Computed values

HISS gives YScCu2O4(11-20) in No. 164 (6.7 Å thin film) a valence band maximum below the vacuum level of 5.36 eV.
BEEF-vdW predicts that a neutral Au vacancy in AuCu in Pmma (32-atom cell) has a density of states N(E) averaged over approximately EF ± 0.4 eV of 0.285 states/eV per atom.
HSE gives MgAs3P in Pc a threshold energy for strong absorption (10 per micrometer) of 2.363 eV, a reflectivity at 589 nm of 32.91 %, a refractive index at a wavelength of 589 nm of 3.665, an extinction coefficient at 589 nm of 0.297, a refractive index at a wavelength of 193 nm of 2.064 and an extinction coefficient at 193 nm of 2.682.
r²SCAN gives MoPd2 in No. 63 a lattice parameter along the a axis of 8.261 Å, a unit-cell parameter b of 4.831 Å, a c-axis length of 4.461 Å, a crystal density of 11.52 g/cc, a mean NN distance of 2.736 Å and a closest atom–atom distance of 2.736 Å.
HSE predicts that FePd5(010) in No. 65 (17.2 Å thin film) (remark: doubtful: it includes the strain energy of another functional's geometry) has a γ_surf of 1.42 J/m^2.
HISS gives Cs2YbCl4 in No. 139 a calculated largest gap near EF of 3.466 eV and a calculated energy of the lowest unoccupied state relative to the highest occupied state of 3.466 eV.
vdW-DF3-opt2 gives Sr2PdZn(11-20) in No. 160 (8.8 Å thin film) a density of states N(E) averaged over approximately EF ± 0.2 eV of 0.559 states/eV per atom.
r²SCAN+D3(BJ) gives a 2D sheet of BiSbSe3 in No. 31 (layer number N = 1) (remark: doubtful) a CBM depth below vacuum of 4.28 eV.
HSE predicts that NbW4Mo(010) in No. 38 (6.3 Å thin film) (remark: doubtful: the cells may differ in a second way, such as a distortion that only some of them made, so their differences needn't come from the stated change) has a density of states N(E) averaged over approximately EF ± 0.2 eV of 0.606 states/eV per atom.
GGA-PBEsol predicts that Sc6InGaAl4N12 in No. 8 (remark: doubtful: it relaxed to a cell whose proportions differ from the given one's by over 8%) has an atomic volume of 12.7 Å³ per atom.
GGA-PBEsol gives a Fe-on-Co substitution (Fe_Co) (site 1 of 4) in Co4Si5 in No. 11 (1 of 16 replaced) an energy of substitution of 0.47 eV.
r²SCAN predicts that Mo2Pd10CuAg3 in No. 38 has a density of states N(E) averaged over approximately EF ± 0.4 eV of 0.703 states/eV per atom and a mixing enthalpy with respect to I4/mmm MoPd5Ag2 and I4/mmm MoPd5Cu2 of 14.15 meV atom⁻¹.
r²SCAN predicts that Cd substituting for Ga (4-fold site) in YAu2Ga2 in Cmme (1 in 12) has a lattice parameter along the a axis of 6.109 Å, a unit-cell parameter b of 6.108 Å, a c-axis length of 10.62 Å, a doped-site bond distance d_avg, averaged over the 4 nearest neighbours of 2.723 Å and a relative change in volume per atom of 1.243 %.
r²SCAN+SOC gives Si7C4Ge3 in P1 a density of states N(E) averaged over approximately EF ± 0.4 eV of 0.085 states/eV per atom.
HSE predicts that CdBiSb(11-20) in No. 156 (12.8 Å thin film) (remark: doubtful: it includes the strain energy of another functional's geometry) has a γ_surf of 0.32 J/m^2.
r²SCAN predicts that Zn2AlInN2O2 in Pc has an average electron effective mass of 0.19 m0.